## Fe-Co-Zn compound Fe<sub>5</sub>Co<sub>6</sub>Zn in Immm
r²SCAN results
average Bader charge of Fe: 0.27 e
average Bader charge of Co: -0.25 e
average Bader charge of Zn: 0.13 e

## manganese aluminum germanide Mn<sub>6</sub>AlGe in Pm-3
r²SCAN results
elastic shear modulus: 63.5 GPa
modulus of elasticity in tension: 148 GPa
Poisson's coefficient ν: 0.17
density: 6.28 g/cm³
bulk modulus −V(∂P/∂V): 74.4 GPa
universal elastic anisotropy index: 0.41

## Ti-Ni-Rh compound TiNi<sub>4</sub>Rh in P6/mmm
r²SCAN results
wavelength of the dip in R(λ): 480 nm
reflectivity at the dip: 62 %

## LiGeTaO<sub>5</sub> in C2/c
r²SCAN results
formation energy: -2.52 eV per atom

## VSiP in C2/m
r²SCAN results
wavelength of the dip in R(λ): 530 nm
reflectivity at the dip: 52 %

## Y-Sc compound Y<sub>5</sub>Sc in P-62m
r²SCAN results
mean imaginary part of the interband dielectric function from 800 to 2500 nm: 26

## TiGe2O6 in C2/c
r²SCAN results
per-atom electron population of the occupied Ti(3d) states: 1.9
band center ε_3d − E<sub>VBM</sub> of occupied Ti states: -2.89 eV
per-atom electron population of the occupied Ge(4s) states: 0.5
band center ε_4s − E<sub>VBM</sub> of occupied Ge states: -7.11 eV
per-atom electron population of the occupied Ge(4p) states: 0.9
band center ε_4p − E<sub>VBM</sub> of occupied Ge states: -3.91 eV

## indium sulfide InS in Immm
r2SCAN+rVV10 results
energy separation ΔE to the next valence band: 0.61 eV

## Ca-Ni-Ga compound Ca<sub>3</sub>Ni<sub>4</sub>Ga<sub>2</sub> in C2/m
r²SCAN results
volume per atom: 18.5 A^3/atom

## NaPu2Br6 in R3
r2SCAN+rVV10 results
saturation magnetic polarisation J<sub>s</sub>: 0.41 T

## Pt-Au-Zn compound PtAuZn<sub>2</sub> in Pmmm
r²SCAN results
shortest Pt–Zn distance: 2.68 angstrom
Zn–Zn nearest-neighbor distance: 2.68 angstrom
shortest Au–Zn distance: 2.76 angstrom

## Mn-Pd-In compound MnPd<sub>6</sub>In<sub>5</sub> in Cmmm
r²SCAN results
average Bader charge of Mn: 0.87 e
average Bader charge of Pd: -0.65 e
average Bader charge of In: 0.61 e

## Na<sub>6</sub>Si<sub>2</sub>Se<sub>7</sub> in C2/c
HSE results
calculated E<sub>gap</sub>: 3.32 eV

## Mg-Au-Sn compound Mg<sub>2</sub>Au<sub>6</sub>Sn in C2/m
r²SCAN results
DOS at the Fermi level (SOC included): 0.28 per eV per atom

## Y2Pt5Ga in I4mm
r²SCAN results
calculated E<sub>gap</sub>: 0.00 eV

## BaLaMnNbO<sub>6</sub> in P1
r2SCAN+U results
EFG V<sub>zz</sub> (Nb): 1.14 ×10²¹ V/m²
asymmetry parameter η of the Nb EFG tensor: 0.89
Nb quadrupolar coupling constant C<sub>Q</sub> (absolute value): 8.83 MHz
highest NQR transition frequency for Nb: 1.37 MHz